Simulation summary

## dimer-reconstructed Si(100)-(2×1) surface with each dimer atom capped by one H, etch step (*Ge)2(*SiH)SiF + HF(g) + H2O(g) → (*Ge)2SiF2 + *SiH2 + H2O(g) (HF breaking the Si-Si dimer bond, with H2O as the proton's relay; Ge in place of two of the site's Si neighbours), cell area 1.18 nm²
transition-state theory on ωB97M-V//r2SCAN+rVV10 results
remark: r2SCAN+rVV10 missed its lab check on barriers
log10 of the surface reaction rate constant in s⁻¹ at 25 °C, from the adsorbed state: -6.9
log10 of the surface reaction rate constant in s⁻¹ at 250 °C, from the adsorbed state: 0.8
log10 of the surface reaction rate constant in s⁻¹ at 600 °C, from the adsorbed state: 4.9

## amorphous SiO₂ with 4.1 OH/nm², reaction O-H* + (O)2AlCl* → (O)3Al* + HCl (later ligand exchange; following O-H* + AlCl3 → O-AlCl2* + HCl and then O-H* + O-AlCl2* → (O)2AlCl* + HCl; the grafted Al is bonded to two O and one OH of the surface), surface supercell of 1.45 nm²
transition-state theory on ωB97M-V//r2SCAN+rVV10 results
remark: r2SCAN+rVV10 missed its lab check on barriers; one patch of a glass that a learned potential made; the products lie above the transition state
log10 k (k in s⁻¹) at 100 °C: 0.1
log10 k (k in s⁻¹) at 200 °C: 2.8
log10 k (k in s⁻¹) at 300 °C: 4.6
log10 k (k in s⁻¹) at 400 °C: 5.9

## otherwise clean Si₀.₅Ge₀.₅(001)-(2×1) coherently strained to Si (−2.0% strain), reaction Si2H5* → SiH(SiH3)* + H* (decomposition of an adsorbed fragment; the group's H moves to a surface Si atom that is three or more bonds from its site, and its Si atom bonds to a surface Si atom that is bonded to its site) at the two atoms of one dimer (Si-Si2H5 and Si-H), surface supercell of 2.36 nm²
transition-state theory on r2SCAN+rVV10 results
remark: this method missed its lab check on barriers; a lower path may exist; a spin crossing wasn't calculated; a structure isn't fully relaxed; one random arrangement of the alloy
log10 k (k in s⁻¹) at 400 °C: 4.4
log10 k (k in s⁻¹) at 600 °C: 6.3
log10 k (k in s⁻¹) at 800 °C: 7.5
log10 k (k in s⁻¹) at 1000 °C: 8.4

## InAs(110) surface without adsorbates, reaction N (adatom) + As (top layer) → N (top layer) + As (adatom) (an adatom's exchange into the top layer), surface supercell of 1.57 nm²
transition-state theory on HSE06-D3(BJ)//r2SCAN+rVV10 results
remark: not checked against measurements
log10 k (s⁻¹) for barrier crossing starting from an intermediate, 400 °C: 4.1
log10 k (s⁻¹) for barrier crossing starting from an intermediate, 550 °C: 5.6
log10 k (s⁻¹) for barrier crossing starting from an intermediate, 700 °C: 6.7

## β-Si₃N₄(0001) substrate with reactive-site densities of 6.0 NH₂/nm² and 6.0 NH/nm², reaction N-H* + W(NtBu)2(NMe2)2 → N-W(NtBu)2(NMe2)* + HNMe2 (first ligand exchange), surface supercell of 1.50 nm²
transition-state theory on rev-vdW-DF2//r2SCAN+rVV10 results
remark: r2SCAN+rVV10 missed its lab check on barriers
log10 of the surface reaction rate constant in s⁻¹, starting from the adsorbed state, at 100 °C: 0.6
log10 of the surface reaction rate constant in s⁻¹, starting from the adsorbed state, at 200 °C: 3.1
log10 of the surface reaction rate constant in s⁻¹, starting from the adsorbed state, at 300 °C: 4.8
log10 of the surface reaction rate constant in s⁻¹, starting from the adsorbed state, at 400 °C: 5.9

## Si(001)-(2×1):H with one C atom in the nearest like top-layer position not directly bonded to the reaction site, which is itself not part of the H coverage, reaction Ge2H6(g) → GeH3* + GeH3* (dissociative adsorption) at the two atoms of one dimer (bare Si and bare Si), surface supercell of 2.36 nm²
transition-state theory on rev-vdW-DF2//r2SCAN+rVV10 results
remark: r2SCAN+rVV10 missed its lab check on barriers; a lower path may exist
log10 of the surface reaction rate constant in s⁻¹, starting from the adsorbed state, at 800 °C: 10.9
log10 of the surface reaction rate constant in s⁻¹, starting from the adsorbed state, at 1000 °C: 11.2

## 2×1-reconstructed Ge(001), otherwise H-terminated, reaction Cl* + H* → HCl(g) (recombinative desorption) with one atom from each of two neighbouring top atoms that aren't dimerised (GeH-Cl and GeH-H), surface supercell of 2.56 nm²
transition-state theory on HSE06-D3(BJ)//r2SCAN+rVV10 with a ωB97M-V cluster correction results
remark: r2SCAN+rVV10 missed its lab check on barriers; a lower path may exist
log10 k (k in s⁻¹) at 300 °C: -6.0
log10 k (k in s⁻¹) at 400 °C: -3.2
log10 k (k in s⁻¹) at 500 °C: -1.0

## bare Ir(111), reaction F* + H* → HF (ligand's removal by adsorbed hydrogen; following HF → F* + H*), 1.02 nm² cell
transition-state theory on RPBE//r2SCAN+rVV10 results
remark: not checked against measurements
base-10 logarithm of the rate constant (s⁻¹) at 100 °C, with the start of the path as the reference state: 6.4
base-10 logarithm of the rate constant (s⁻¹) at 200 °C, with the start of the path as the reference state: 7.8
base-10 logarithm of the rate constant (s⁻¹) at 300 °C, with the start of the path as the reference state: 8.7
base-10 logarithm of the rate constant (s⁻¹) at 400 °C, with the start of the path as the reference state: 9.3

## otherwise H-covered Si(001)-2×1, reaction SiH2Cl2(g) → SiH2Cl* + Cl* (dissociative adsorption; SiH2Cl goes to the As atom and Cl to the Si atom) at the two atoms of one dimer (bare Si and bare As), 2.36 nm² cell
transition-state theory on r2SCAN+rVV10 results
remark: this method missed its lab check on barriers; a barrierless path may exist; a lower path may exist
log10 of the surface reaction rate constant in s⁻¹, starting from the adsorbed state, at 800 °C: 8.8

## bare MgO(100), ligand transfer O* + SF4 → O-SF3* + F*, which hands F to a top Mg atom (originally bonded to 5 O), 1.41 nm² cell
transition-state theory on HSE06-D3(BJ)//r2SCAN+rVV10 results
remark: not checked against measurements
log10 of the surface reaction rate constant in s⁻¹ at 150 °C, from the adsorbed state: 6.2
log10 of the surface reaction rate constant in s⁻¹ at 250 °C, from the adsorbed state: 7.5
log10 of the surface reaction rate constant in s⁻¹ at 350 °C, from the adsorbed state: 8.4